We ran LAK on r2SCAN geometries on an O atom (bonded to 2 Ga and 1 Zn; 2.50 Å from the defect) at an O vacancy holding one H (charge -1; as H on metal; the missing O was bonded to 1 In, 2 Ga and 1 Zn; nearest metals Zn at 1.6 Å, In at 2.0 Å, Ga at 2.3 Å, In at 3.2 Å and Ga at 3.4 Å) in InGaZnO4 in a low-density amorphous state at 5.24 g/cm³ (remark: such values missed their lab check; a learned potential made the glass; it may ionize in a larger cell; metals trap two of the electrons, and in HSE06 such forms are almost never as stable as charge +1) and found that its ¹⁷O quadrupolar coupling constant C_Q is 5.57 MHz.